PET-MAD-S 1.6 (machine-learned potential) run on Ta3InB (#221) finished: lowest optical phonon at the zone centre (negative if imaginary) = 113.5 cm⁻¹
B3LYP run on Sr4AsSe2I (#10) finished: shear modulus (Hill average) = 22.35 GPa, Young's modulus (Hill average) = 55.10 GPa, highest zone-centre vibration of the computed cell = 162.5 cm⁻¹, Poisson's ratio (Hill average) = 0.233, longitudinal speed of sound in a polycrystal = 3.867 km/s, transverse speed of sound in a polycrystal = 2.283 km/s
DD-r²SCANH+SOC run on SrHfO3 (#63), biaxially strained by -1.5% in the (001) plane finished: calculated band gap = 5.72 eV [experiment: unstrained SrHfO3 (cubic perovskite, Pm-3m): band gap 6.1 eV]
MACE-MPA-0 (machine-learned potential) run on MgIrCuGa (#216) (remark: without LO-TO splitting) finished: highest zone-center phonon frequency = 293 cm⁻¹
PBEsol run on KGaSnS4 (I-4), -1.5% biaxial strain in the (001) plane finished: lowest optical phonon at the zone centre (negative if imaginary) = 64.46 cm⁻¹, mean electronic relative permittivity = 4.912, long-wavelength refractive index (mean over directions) = 2.216, birefringence (extraordinary less ordinary index) = -0.039
HSE06 run on Pd2PtAl (#123) finished: formation energy = -0.72 eV per atom
PET-OMat-S (machine-learned potential) run on SrCaPb2TeSe3 (#6) finished: elastic Debye temperature = 210.6 K
BEEF-vdW run on NiPdAg2O4 (#10), biaxially strained by +2% in the (001) plane (remark: without LO-TO splitting) finished: highest zone-center phonon frequency = 565 cm⁻¹